- α-GaN, defect pair of Sc substituting for Ga and a N interstitial (Sc(Ga)–N(i)), charge +1, spin 1, about Cs symmetry, nucleus: Ga with 4 N at 1.90 to 1.98 Å, 2.71 Å from the atom with the most spin, mean of 2 alike: r2SCAN on HSE06 geometries (remark: the isotropic part lacks core polarization; in a test radical the isotropic part was over 25% off the all-electron value) gallium-69 contact hyperfine constant 63.5 MHz, anisotropic part (A∥ − a_iso)/2 of the ⁶⁹Ga hyperfine interaction 11.6 MHz